Simulation summary

PBE0-D3(BJ)/SMD//B3LYP-D4 run on aqueous cleavage of the Si-H bond of Si(OSiH3)2(SiH3)-H (a cluster model of silicon's native oxide) by F⁻ with NH4⁺, 3 additional explicit water molecules, 1 M preassociated etchant, associative pathway (remark: this method missed its lab check) finished: ΔG_RC relative to isolated reactants (T = 25 °C) = 26.7 kJ mol⁻¹, ΔG_TS1 relative to the sum of the isolated reactants (Si–F bond making, T = 25 °C) = 44.5 kJ mol⁻¹, ΔG of the adduct intermediate with respect to the separate reactants at 25 °C = 29.8 kJ mol⁻¹, Gibbs energy of the second transition state relative to the separated reactants (Si-N forms, Si-H breaks and H transfer, 25 °C) = 58.0 kJ/mol, Gibbs free energy change from the separated reactants to the product complex at 25 °C = -50.9 kJ mol⁻¹
LAK on r2SCAN geometries run on amorphous phase of In-Ga-Zn-O with 5:1:3 cation stoichiometry, O atom (bonded to 2 Ga and 1 Zn at 1.89 to 2.03 Å), undefected host, quenched structure no. 5 (remark: such values missed their lab check; a learned potential made the glass) finished: ¹⁷O quadrupolar coupling constant C_Q = 3.21 MHz
binary-encounter-Bethe (BEB) theory on G0W0 levels//ωB97X-D3(BJ) run on gaseous AlF3(NHMe2), name: (dimethylamine)trifluoroaluminium (remark: not checked against measurements) finished: incident electron energy at maximum ionization cross section = 94 eV
r2SCAN molecular dynamics run on rearranged form of amorphous SiO2 with F, one impact of a neutral 50 eV Ar atom, incident along the normal, on a line that passes 0.56 Å from F 1.4 Å below the top and 0.92 Å from Si 2.3 Å below the top, slab at 0 K, depths below the host's highest atom, negative above it (remark: one trajectory, not a mean; a learned potential made the glass) finished: shortest projectile–atom distance in the 29.5 fs snapshot = 1.76 Å, shortest projectile–atom distance in the 41.8 fs snapshot = 2.09 Å, shortest projectile–atom distance in the 70.1 fs snapshot = 2.15 Å, shortest projectile–atom distance in the 119.4 fs snapshot = 2.78 Å, shortest projectile–atom distance in the 189.5 fs snapshot = 2.76 Å, shortest projectile–atom distance in the 251.9 fs snapshot = 2.55 Å
rev-vdW-DF2 on r2SCAN+rVV10 geometries run on amorphous SiOₓ with x = 1.75 (modelled as Si40O70), one NH3 molecule, at one cell's bottleneck, in a ring of 10 Si and 9 O atoms, centred 1.86 Å from the nearest atom of the undisturbed glass, closest contact H to O 2.09 Å (remark: not checked against measurements; the glass is a bond-switching model; a lower path may be missing) finished: E_TS − E_gas for permeation (TS: highest point of the easiest path through the glass, gas: free-gas reference state) = 0.53 eV, percolation barrier for diffusion through the glass, measured from the deepest site = 1.21 eV
LAK with a full core hole on r2SCAN geometries run on amorphous Ga-Zn-O with Ga:Zn = 2:1, O atom (neighbours Ga at 1.91 Å (which has 4 O), Ga at 1.97 Å (4 O), Ga at 2.09 Å (5 O), Zn at 2.25 Å (4 O); 2.0 Å from the defect) at an O vacancy (charge +2; the missing O was bonded to 2 Ga and 1 Zn; nearest metals Zn at 1.9 Å, Ga at 1.9 Å, Ga at 3.0 Å, Zn at 3.3 Å and Ga at 3.5 Å) (remark: such values missed their lab check; a learned potential made the glass) finished: ΔE_onset (O K-edge XAS, relative to the same atom without the defect) = -1.15 eV, E_centroid(with defect) − E_centroid(without defect) for the same atom's O K-edge absorption = -0.57 eV
PBEsol on rescaled r2SCAN geometries run on MoP (space group P-6m2), N trapped at a vacancy of P (remark: not checked against measurements) finished: base-10 logarithm of the number of vacancies per host atom needed to bind half of the nitrogen atoms at 100 °C = -50.4, base-10 logarithm of the number of vacancies per host atom needed to bind half of the nitrogen atoms at 400 °C = -28.4, base-10 logarithm of the number of vacancies per host atom needed to bind half of the nitrogen atoms at 800 °C = -18.2
LAK on r2SCAN geometries run on amorphous In-Ga-O with In:Ga = 1:1, O atom (bonded to 2 In and 1 Ga; 2.14 Å from the defect) at interstitial H (charge +1; as a hydroxyl; nearest metals Ga at 2.5 Å, In at 2.6 Å, Ga at 2.6 Å, Ga at 2.7 Å and In at 2.8 Å) (remark: such values missed their lab check; a learned potential made the glass; includes a lasting rearrangement of the glass) finished: ¹⁷O quadrupolar coupling constant C_Q = 4.80 MHz
ωB97M-V/SMD//B3LYP-D4 run on second transition state in the aqueous cleavage of the Si-H bond of SiH2(NH2)-H (a cluster model of hydrogen-rich nitride or polysilazane) by HF2⁻, 3 further explicit waters, etchant at 1 mol/L, associative path; at this point: Si-F forms finished: Wiberg bond index of the Si–H bond to the leaving group = 0.84, IAO atomic charge at the Si centre = 1.04 e, IAO-derived partial atomic charge on the H being displaced = -0.24 e, Si-F WBO (bond being formed) = 0.16
HSE06 run on zinc-blende gallium arsenide, vacancy-S pair (VGa–SAs), most favourable atomic arrangement for each defect charge finished: shift of the defect formation energy on -1.5% hydrostatic volume change, q = -2, Fermi level pinned at the valence band maximum = -124 meV, shift of the defect formation energy on +1.5% hydrostatic volume change, q = -2, Fermi level pinned at the valence band maximum = 104 meV, strain-induced change in formation energy of the defect in charge state -2 with the Fermi level at the valence band maximum, most favourable orientation, (001) biaxial strain of -2% = -386 meV, strain-induced change in formation energy of the defect in charge state -2 with the Fermi level at the valence band maximum, most favourable orientation, (001) biaxial strain of +2% = -147 meV, ΔE_form (-1% strain, uniaxial stress ∥ [110], q = -2, E_F at VBM, most stable orientation) = -175 meV, ΔE_form (+1% strain, uniaxial stress ∥ [110], q = -2, E_F at VBM, most stable orientation) = -39 meV
r2SCAN+rVV10 run on a-InGaZnO₄ with 6.9 surface OH sites per nm², loss peak (mostly the wag of CH2 bonded to C and Zn) in the infrared difference spectrum (after less before, reacting groups only, field normal to the surface, 20 cm-1 line width) of the step O-H* + O-ZnEt* → (O)2Zn* + C2H6 (earlier: ZnEt2 binds at O-H and loses Et as C2H6), lateral cell size 1.2 nm² (remark: not checked against measurements; one small patch, and a learned potential made the glass; the product may have lower forms) finished: decrease in IR intensity per cell (single-line equivalent, matched by peak height) = 12 km/mol
PBEsol (partly with r2SCAN force constants) + T-matrix run on sapphire (alumina), Cu at an interstitial site (Cuᵢ), charge state +1 (remark: not checked against measurements; the defect's scattering is probably a little low; a charged defect's resonance can depend on the cell's size; rough, as an atom is too loosely held to be harmonic) finished: frequency of the lowest phonon-scattering resonance, sharp or broad, determined from scattering phase shifts = 0.76 THz